Simulation summary

surface reaction Ta(CH<sub>3</sub>O)<sub>2</sub>(NH<sub>3</sub>)(ads) → Ta(CH<sub>3</sub>OH)(CH<sub>3</sub>O)(NH<sub>2</sub>)(ads) on N-terminated ε-TaN(10-11) by rev-vdW-DF2 (remark: this method missed its lab check) → energy barrier for the surface reaction from the adsorbed initial state 1.23 eV
the reaction CH3CCH* → CH3CC* + H* on Mo(321) by r2SCAN+rVV10//rev-vdW-DF2 (remark: the same calculation in rev-vdW-DF2 missed its lab check) → energy barrier for the surface reaction from the adsorbed initial state 0.71 eV, TS energy vs. gas-phase reactant -3.36 eV
elementary step WO(CH<sub>3</sub>)F<sub>3</sub>* + * → WOF<sub>3</sub>* + CH<sub>3</sub>* on W(110) by optB88-vdW//rev-vdW-DF2 (remark: the same calculation in rev-vdW-DF2 missed its lab check) → energy barrier for the surface reaction from the adsorbed initial state 0.61 eV
dissociation of adsorbed CCO into adsorbed C2 and O on Pt(111) by rev-vdW-DF2 (remark: this method missed its lab check) → energy barrier for the surface reaction from the adsorbed initial state 3.83 eV
the reaction cyclo[CH(SiCl)CHCHCHCH]* → (Cp)* + SiCl* on Co/Si-terminated CoSi2(110) by r2SCAN+rVV10//rev-vdW-DF2 (remark: the same calculation in rev-vdW-DF2 missed its lab check) → energy barrier for the surface reaction from the adsorbed initial state 0.82 eV
elementary step CH<sub>3</sub>NH<sub>2</sub>* + * → CH<sub>3</sub>* + NH<sub>2</sub>* on Ru(10-15) by r2SCAN+rVV10//rev-vdW-DF2 (remark: the same calculation in rev-vdW-DF2 missed its lab check) → energy barrier for the surface reaction from the adsorbed initial state 1.77 eV, TS energy vs. gas-phase reactant 0.05 eV
fragmentation of adsorbed C<sub>2</sub>H<sub>5</sub> into CH<sub>3</sub> and CH<sub>2</sub> adspecies on Si-terminated Mo<sub>3</sub>Si(110) by r2SCAN+rVV10//rev-vdW-DF2 (remark: the same calculation in rev-vdW-DF2 missed its lab check) → energy barrier for the surface reaction from the adsorbed initial state 2.01 eV
dissociation of adsorbed CH<sub>3</sub>CHCH into adsorbed CH<sub>3</sub>CCH and H on Ir(111) by rev-vdW-DF2 (remark: this method missed its lab check) → energy barrier for the surface reaction from the adsorbed initial state 0.28 eV